{"formula": "Hf3Ru2Ni (110)", "sg": "P4/mmm", "case": "film 6.8 angstroms in thickness", "xc": "DFT-HSE06", "remark": "doubtful: it includes the strain energy of another functional's geometry", "surface energy per unit area [J/m2]": 2.2}
{"formula": "BaGa4 (100)", "sg": "I4/mmm", "case": "film 11.3 angstroms in thickness", "xc": "DFT-r2SCAN", "remark": "doubtful", "electronic density of states near the Fermi level (within about 0.2 eV) [states/eV per atom]": 0.468}
{"formula": "Ti4TaRu3Cu2", "sg": "Cm", "case": "neutral Ti-on-Ru antisite defect (Ti_Ru) (next to 3 Ta and 5 Ti), supercell of 30 atoms", "xc": "DFT-r2SCAN", "mean outward relaxation of the nearest neighbours around the defect [angstrom]": 0.020, "maximum host-atom displacement [angstrom]": 0.080}
{"formula": "ZnIn2Se4", "sg": "P-42m", "xc": "vdW-DF", "harmonic average of the effective mass of holes over crystal directions [m_e]": 0.314, "Voigt–Reuss–Hill shear modulus [GPa]": 16.96, "Young's modulus (Voigt–Reuss–Hill average) [GPa]": 43.24, "second-order elastic constant C11 [GPa]": 45.43, "second-order elastic constant C12 [GPa]": 26.46, "second-order elastic constant C13 [GPa]": 24.69}
{"formula": "U2N2Te (101)", "sg": "I4/mmm", "case": "film 7.3 angstroms in thickness", "xc": "r2SCAN+SOC", "electronic density of states near the Fermi level (within about 0.2 eV) [states/eV per atom]": 0.584, "largest single-site spin moment (m_max) [Bohr magnetons]": 1.941, "largest absolute orbital contribution to an atom's magnetic moment [Bohr magnetons]": 1.228}
{"formula": "MgSc3Pd2", "sg": "P4/mmm", "xc": "DFT (LDA)", "remark": "doubtful: it includes the strain energy of another functional's geometry", "enthalpy of formation [eV atom⁻¹]": -0.6}
{"formula": "Ta3Nb2Mo2P7", "sg": "P3m1", "case": "neutral P monovacancy (V_P) (site 6 of 7), supercell of 42 atoms", "xc": "DFT-HSE06", "electronic density of states near the Fermi level (within about 0.4 eV) [states/eV per atom]": 0.354}
{"formula": "Y2InN", "sg": "Cmcm", "xc": "PET-MAD-S 1.6 (machine-learned potential)", "Voigt–Reuss–Hill shear modulus [GPa]": 61.60, "Young's modulus (Voigt–Reuss–Hill average) [GPa]": 148.8, "Poisson's ratio (Voigt–Reuss–Hill average)": 0.208, "aggregate compressional wave velocity V_P [km/s]": 5.179, "polycrystalline shear wave velocity [km/s]": 3.145, "Debye temperature from elastic wave velocities [K]": 378.4}
{"formula": "LaYO2Te", "sg": "I4mm", "xc": "DFT-PBEsol", "mean atomic volume [Å^3/atom]": 20}
{"formula": "ordered Cd0.8Zn0.2Te (100)", "sg": "I-4", "case": "film 10.1 angstroms in thickness", "xc": "DFT-PBEsol", "electron affinity χ [eV]": 4.1}
{"formula": "W4RuIr3", "sg": "Fmm2", "xc": "DFT-r2SCAN", "mass density [g/cm³]": 19.67, "average nearest-neighbor distance [angstrom]": 2.720, "lattice constant a [angstrom]": 5.556, "lattice constant b [angstrom]": 8.936, "lattice constant c [angstrom]": 9.613, "Ir–neighbour distance averaged over the 12 closest atoms [angstrom]": 2.766}
{"formula": "PbSnSSe", "sg": "Cm", "xc": "PET-OMat-S (machine-learned potential)", "mean atomic volume [Å^3/atom]": 28}
{"formula": "B2 TiRu", "sg": "Pm-3m", "case": "As substituting for Ru, 1 in 16", "xc": "DFT-r2SCAN", "substitution energy E_sub [eV]": 1.5}
{"formula": "InGaNAs", "sg": "Cm", "case": "P substituting for N (P_N) (next to 1 Ga and 3 In), site fraction 1/8", "xc": "DFT-HSE06", "electronic density of states near the Fermi level (within about 0.4 eV) [states/eV per atom]": 0.080}
{"formula": "PbGeSn2Se3Te", "sg": "Amm2", "xc": "r2SCAN+rVV10", "mean atomic volume [Å^3/atom]": 27}
{"formula": "KNaPtTe2", "sg": "Cmc21", "case": "Cl substituting for Te (7-fold site), 1 in 12", "xc": "DFT-PBEsol", "substitution energy E_sub [eV]": 0.0}